DFT results

Within DFT (r2SCAN), the Hg_{In} defect in La2InBi5 (#65) (site fraction 1/4) is found to have a density of states within about 0.4 eV of the Fermi energy of 0.579 states/eV per atom.
The Ag_{Rh} defect (next to 8 Cu and 4 Rh) in Rh3Cu4 (#139) (x_Ag = 6.67%) was studied in SG4, where its density of states within about 0.4 eV of the Fermi energy equals 0.929 states/eV per atom.
Within DFT (PBEsol), the neutral V_{Sb} defect (4-fold site) in La2ZrRh4Sb3 (#115) (supercell size: 30 atoms) is found to have a density of states within about 0.4 eV of the Fermi energy of 0.714 states/eV per atom.
The K_{Ba} defect in BaCa3Ir (#166) (site fraction 1/7) was studied in r2SCAN+SOC, where its density of states within about 0.4 eV of the Fermi energy equals 0.700 states/eV per atom.
Within hybrid DFT (HSE06), ordered TiMoS2.5Te1.5 (#156) is found to have a density of states within about 0.4 eV of the Fermi energy of 0.197 states/eV per atom.
A neutral Al vacancy in MgIrRhAl (F-43m) (32-atom cell) was studied in DFT (PBEsol), where its density of states within about 0.4 eV of the Fermi energy equals 0.505 states/eV per atom.
HfZrTaSe6 (#8) was studied in HSE06+D3(BJ), where its density of states within about 0.4 eV of the Fermi energy equals 0.255 states/eV per atom.
Within r2SCAN+SOC, the Nb_{Al} defect in V3Al (#223) (x_Nb = 25%) is found to have a density of states within about 0.4 eV of the Fermi energy of 1.200 states/eV per atom.
Within r2SCAN+D3(BJ), the neutral V_{Zn} defect (8-fold site) in ordered Pd2ZnSn0.5Ge0.5 (#123) (supercell size: 32 atoms) is found to have a density of states within about 0.4 eV of the Fermi energy of 0.392 states/eV per atom.
Ti3Mo2Pt (Cmmm) was studied in r2SCAN+SOC, where its density of states within about 0.4 eV of the Fermi energy equals 0.791 states/eV per atom.
Within r2SCAN+SOC, the Sr_{Ca} defect in Ca2Ni4InSb3 (#21) (site fraction 1/6) is found to have a density of states within about 0.4 eV of the Fermi energy of 0.534 states/eV per atom.
Ba3Mg2Al7 (#12) was studied in DFT (PBEsol), where its density of states within about 0.4 eV of the Fermi energy equals 0.442 states/eV per atom.
Within DFT (r2SCAN), the neutral V_{S} defect in a sheet of Nb2CSSe (supercell size: 35 atoms) is found to have a density of states within about 0.4 eV of the Fermi energy of 0.293 states/eV per atom.
The Au_{Co} defect (site 1 of 5) in Fe3Co5 (#156) (x_Au = 20%) was studied in hybrid DFT (HSE06), where its density of states within about 0.4 eV of the Fermi energy equals 0.303 states/eV per atom, its spin polarization near the Fermi level equals -30.13 % and its largest atomic spin magnetic moment equals 3.344 μB.
A neutral O interstitial in Ti8GaC4 (I4/m) (26-atom cell) was studied in HISS, where its density of states within about 0.4 eV of the Fermi energy equals 0.342 states/eV per atom.
The Sc_{Ca} defect in infinite-layer CaCuO2 (site fraction 1/8) was studied in SOGGA, where its density of states within about 0.4 eV of the Fermi energy equals 0.166 states/eV per atom.
The Sb_{Si} defect (site 1 of 2) in NbTi2Si2C5 (#156) (site fraction 1/8) was studied in DFT (r2SCAN), where its density of states within about 0.4 eV of the Fermi energy equals 0.329 states/eV per atom.
Within hybrid DFT (HSE06), the Zn_{Si} defect in CsCl-type FeSi (site fraction 1/16) (remark: doubtful: the average over energy may be far from the value at the Fermi level itself, and can even change the other way) is found to have a density of states within about 0.4 eV of the Fermi energy of 0.098 states/eV per atom.
Within DFT (PBEsol), a neutral Al-on-Ag antisite in Ti2AgAl3 (P3m1) (24-atom cell) is found to have a density of states within about 0.4 eV of the Fermi energy of 0.699 states/eV per atom.
C substituting for Sn in Sn3Ge5 (P-43m) (16.7% C) was studied in DFT (r2SCAN), where its density of states within about 0.4 eV of the Fermi energy equals 0.188 states/eV per atom.
Au2Cu4Sn3Bi3 (#156) was studied in DFT (r2SCAN), where its density of states within about 0.4 eV of the Fermi energy equals 0.406 states/eV per atom.
The Ga_{Al} defect in Nb5Al (#12) (site fraction 1/4) was studied in DFT (r2SCAN), where its density of states within about 0.4 eV of the Fermi energy equals 0.889 states/eV per atom.
Within DFT (PBEsol), SrPdSi3 (#42) is found to have a density of states within about 0.4 eV of the Fermi energy of 0.310 states/eV per atom.
Sc3Ru3BP2 (P-62m) was studied in DFT (LDA), where its density of states within about 0.4 eV of the Fermi energy equals 0.276 states/eV per atom.
Within DFT (PBEsol), RuCo2Ni (#187) is found to have a density of states within about 0.4 eV of the Fermi energy of 1.250 states/eV per atom, a spin polarization near the Fermi level of -27.01 % and a largest atomic spin magnetic moment of 1.345 μB.
Bi substituting for Sn in Au4Sn3 (I-43d) (1 in 12) was studied in DFT (PBEsol), where its density of states within about 0.4 eV of the Fermi energy equals 0.361 states/eV per atom.
The Mo_{Pt} defect in PtAg3 (#221) (x_Mo = 25%) was studied in DFT (PBEsol), where its density of states within about 0.4 eV of the Fermi energy equals 0.501 states/eV per atom, its spin polarization near the Fermi level equals 7.98 %, its M_tot per cell equals 3.373 μB and its largest atomic spin magnetic moment equals 2.414 μB.
Within DFT (r2SCAN), the Si_{Al} defect (next to 6 Al and 6 Ta) in TiTa5Al2C4 (#156) (site fraction 1/8) is found to have a density of states within about 0.4 eV of the Fermi energy of 0.269 states/eV per atom.
Within DFT (r2SCAN), Rh2NiGa3 (#123) is found to have a density of states within about 0.4 eV of the Fermi energy of 0.430 states/eV per atom.
Within DFT (PBEsol), La2Y2AlGa3 (P-4m2) is found to have a density of states within about 0.4 eV of the Fermi energy of 0.519 states/eV per atom and a ΔE_mix vs. Fm-3m LaYAl2 and Fm-3m LaYGa2 of 5.310 meV atom⁻¹.
Ti substituting for Mn (site 1 of 5) in Mn14FeCo (P4/mmm) (1 in 28) was studied in DFT (PBEsol) (remark: doubtful), where its density of states within about 0.4 eV of the Fermi energy equals 1.296 states/eV per atom, its spin polarization near the Fermi level equals 3.36 %, its M_tot per cell equals 3.094 μB and its largest atomic spin magnetic moment equals 1.389 μB.
Within optB88-vdW, the neutral V_{Ga} defect in MgPt2Ga (#139) (supercell size: 32 atoms) is found to have a density of states within about 0.4 eV of the Fermi energy of 0.229 states/eV per atom.